formula; space group; functional; electronic density of states at the Fermi level N(EF) [per eV per atom]
GdY2PdPt2In3; Amm2; r2SCAN meta-GGA; 0.69